With HISS, we obtain for a Si dangling bond (backed by three O) with added NH2 near the interface of SiO2 on Si0.5Ge0.5(001) strained to Si (3.2 Å into the amorphous SiO2 from interface 2) (remark: one site in one model; the site was built around H, so may be tight; a lower structure may be missing; its depth differs with its charge; not checked against measurements) a reaction energy for passivation exchanging atoms with gas-phase N2 and H2, Fermi level at mid-gap of Si0.5Ge0.5, exothermic negative of -3.74 eV and a ΔE_pass for NH3 → 1/2 H2 passivation (exothermic < 0), EF at midgap of Si0.5Ge0.5 of -2.51 eV.
Calculations on a lanthanum substitutional on hafnium neighboring a carbon substitutional on oxygen in ordered Hf0.5Zr0.5O2 [Pc, no. 7] (polar orthorhombic phase, Hf and Zr in alternate (001) planes, charge 0, spin 1/2, on the O site with 2 Hf and 2 Zr at a mean 2.19 Å, about C1 symmetry, nucleus: La with 7 O at 2.29 to 2.79 Å and 1 C at 2.58 Å, part of the defect, 2.58 Å from the atom with the most spin) with DFT-HSE06 (remark: this charge is never the stable one) yield a spin density integrated over the atom's Voronoi cell of 0.017 electrons, a p-projected spin magnetization within the atom's PAW sphere of 0.002 electrons, a d-orbital spin population in the atom's PAW sphere of 0.006 electrons and a Nf↑ − Nf↓ in the atom's PAW sphere of 0.003 electrons.
Calculations on the band of the Ru-C stretch of CH bonded to two C and Ru (mixed with the skeletal bend at CH bonded to two C and Ru; the higher in wavenumber of 2 such; one mode per cell) at the reacting site after the step Ru(chd)(CO)3 → Ru(chd)(CO)2* + CO (chd = 1,3-cyclohexadiene) on hydroxylated alpha-Al2O3 (0001) carrying 15.3 × 10¹⁴ bridging OH/cm² (1.4 nm² surface cell) with DFT-PBEsol (remark: such values missed their lab check in r2SCAN+rVV10; the product may have lower forms; less sure, as it couples to atoms that were held) yield a vibrational frequency in the harmonic approximation of 432 cm⁻¹.
Calculations on the band of the bend of OH bonded to two Hf (the 4th highest in wavenumber of 4 such; one mode per cell) at the reacting site after the step O-H* + Si(nPr)Cl3 → O-Si(nPr)Cl2* + HCl on hydroxylated (-111)-oriented monoclinic HfO2 surface with 2.3 × 10¹⁴ terminal and 2.3 × 10¹⁴ bridging OH per cm² (1.3 nm² surface cell) with rev-vdW-DF2 (remark: such values missed their lab check in r2SCAN+rVV10; the product may have lower forms) yield a vibrational frequency in the harmonic approximation of 773 cm⁻¹.
Calculations on an In atom (bonded to 5 O at 2.05 to 2.26 Å) in amorphous oxide with a metal composition of In:Ga:Zn = 1:1:4 (quenched sample no. 5, free of defects) with HSE06 on r2SCAN geometries (remark: such values missed their lab check, which had only other elements; a learned potential made the glass; the sign means little, as η is near 1) yield a ¹¹⁵In quadrupole coupling C_Q (eQV_zz/h) of -148 MHz.
Calculations on a Zn atom (with a share of the trapped electrons; neighbours O at 1.94, 2.01 and 2.20 Å; nearest metal In at 2.65 Å; 1.89 Å from the defect) at an O vacancy holding one H (charge -1; as H on metal; the missing O was bonded to 2 In, 1 Ga and 1 Zn; nearest metals In at 1.8 Å, Zn at 1.9 Å, Ga at 2.3 Å, In at 2.6 Å and Zn at 3.0 Å) in amorphous InGaZnO4 with LAK ΔSCF on r2SCAN geometries (remark: not checked against measurements; a learned potential made the glass; it may ionize in a larger cell; metals trap two of the electrons, and in HSE06 such forms are almost never as stable as charge +1; without the cell's charged background, about 0.2 eV higher per unit of positive charge) yield a Zn 2p XPS binding energy shift vs. the mean over Zn atoms in the defect-free film of -0.36 eV.
Calculations on the protonolysis reaction BBr2NH2(g) + NH3(g) → BBr(NH2)2(g) + HBr(g) with transition-state theory with Eckart tunneling on ωB97M-V//ωB97X-D3(BJ) (remark: this method missed its lab check on rates) yield a log10 k at 100 °C (high-pressure limit, k in cm³ molecule⁻¹ s⁻¹) of -15.4, a log10 k at 200 °C (high-pressure limit, k in cm³ molecule⁻¹ s⁻¹) of -14.9, a log10 k at 300 °C (high-pressure limit, k in cm³ molecule⁻¹ s⁻¹) of -14.6 and a log10 k at 400 °C (high-pressure limit, k in cm³ molecule⁻¹ s⁻¹) of -14.4.
With r2SCAN on HSE06 geometries, we obtain for a manganese substitutional on titanium in tetragonal SrTiO3 (charge -1, spin 2, about C1 symmetry, nucleus: O with 1 Ti at 1.88 Å, 1 Mn at 1.98 Å and 4 Sr at 2.67 to 2.83 Å, 1.98 Å from the atom with the most spin) (remark: some of the distortion may be the host's own; in a test radical the isotropic part was over 25% off the all-electron value) an isotropic part of the ¹⁷O hyperfine tensor of -4.38 MHz and a ¹⁷O dipolar hyperfine coupling T (A∥ = a_iso + 2T) of 0.48 MHz.
With DFT-r2SCAN, we obtain for an In atom (with a share of the trapped electrons; neighbours O at 2.19, 2.20, 2.26, 2.28 and 2.44 Å; nearest metal Ga at 3.07 Å; 1.91 Å from the defect) at an O vacancy (charge 0; the missing O was bonded to 2 In and 2 Ga; nearest metals Ga at 1.7 Å, In at 1.9 Å, Ga at 2.6 Å, In at 2.7 Å and Ga at 3.6 Å) in amorphous oxide with a metal composition of In:Ga:Zn = 2:3:1 (remark: such values missed their lab check, which had only other elements; a learned potential made the glass) a ¹¹⁵In quadrupole coupling C_Q (eQV_zz/h) of 143 MHz and a quadrupolar asymmetry parameter ηQ of 0.37.
Calculations on a surface Ga atom (bonded to 3 N, and to Cl of the adsorbate; 0.2 Å below the adsorbate-free surface's top heavy atom; one of 3 alike) beside reacted Si2Cl6 (split into Cl4Si2 (on Ga and N) and 2 × Cl (on Ga)) on bare GaN(10-10) (coverage 1.01 per nm²) with HSE06 ΔSCF on r2SCAN+rVV10 geometries (remark: its lab check passed, but had no case like this; other products may be lower) yield a XPS chemical shift of Ga 2p3/2 from the substrate component of 0.48 eV.
Calculations on a Ga atom (bonded to 4 O; 3.90 Å from the defect) at an O vacancy (charge 0; the missing O was bonded to 1 Ga and 3 Zn; nearest metals Zn at 1.5 Å, Ga at 2.2 Å, Zn at 2.4 Å, Zn at 2.6 Å and Ga at 3.1 Å) in amorphous oxide with a metal composition of In:Ga:Zn = 1:3:6 with HSE06 on r2SCAN geometries (remark: such values missed their lab check; a learned potential made the glass; it may ionize in a larger cell) yield a nuclear quadrupole coupling constant C_Q of ⁷¹Ga of 12.2 MHz.
With RPBE on r2SCAN+rVV10 geometries, we obtain for a shorted capacitor of polar (Pca21) Hf0.5Zr0.5O2 (111) between Pt(111) electrodes (6 cation planes thick, ordered alloy, fcc Pt strained to fit the film, abrupt single-domain model, polarization counted from cubic fluorite, with Y in place of all the outermost cations and 1/2 O removed for each outermost cation at its top interface, polarized toward the top interface) (remark: not checked against measurements; an electrode reconstructed) an electric field in the film perpendicular to the interfaces (positive in the polarisation direction) of 2.3 MV/cm.
With DFT-r2SCAN, we obtain for C on Ga's site with added H near the interface of SiO2 on the polar faces of GaN (3.7 Å inside GaN from interface 1, SiO2/GaN on the (0001) Ga face) (remark: one site in one model; not checked against measurements) an energy required to remove the H atom to a free neutral atom at fixed defect charge 0 of 3.72 eV and a BE w.r.t. free H atom (positive = bound, EF at GaN CB edge) of 3.72 eV.
Calculations on the etch reaction ScF3(s) + 2 C2H6(g) → ScF(C2H5)2(g) + 2 HF(g) of solid ScF3 [Pm-3m] with r2SCAN+rVV10 yield a ΔE_overall per atom removed of 9.01 eV.
Calculations on an SnS-type monolayer of Sn2STe (Sn and S above, Sn and Te below) (optimized from a polar starting geometry) with DFT-PBEsol (remark: not checked against measurements) yield a mean effective charge of a metal cation over its polar off-centre shift of 4.7 e.
Calculations on Ti(CH3)Cl3* + SiI3* → Ti(CH3)Cl2* + SiClI3* on Ti5Si3(0001) (Si/Ti termination) with rev-vdW-DF2 (remark: this method puts whole depositions too far uphill; the program warned about an electronic state; an adsorbed state has a lower form, perhaps behind a barrier; a pose with a barely broken bond is lower) yield a reaction energy with each species adsorbed separately of 1.60 eV.